Calculated properties

At the vdW-DF-cx level, cubic WO$_{3}$ (-4.5% uniaxial strain along [001]) (remark: without LO-TO splitting) shows a highest Γ-point phonon frequency of 809 cm⁻¹.
According to r2SCAN+rVV10, trigonal Au2 Ge2 Te5 (No. 164) (remark: without LO-TO splitting) has a highest Γ-point phonon frequency of 160 cm⁻¹.
At the GGA-PBEsol level, rock-salt ZrN (Fm-3m) (remark: without LO-TO splitting) shows a highest Γ-point phonon frequency of 501 cm⁻¹.
At the r²SCAN level, YGaN2 (I41/amd) (remark: without LO-TO splitting) shows a highest Γ-point phonon frequency of 647 cm⁻¹.